TlAg2NaCl6 [R3] by RS-DDH -> calculated band gap 2.8 eV
Ag3VS2Se2 [Cmm2] by SevenNet-0 (machine-learned potential) -> energy of formation -0.4 eV per atom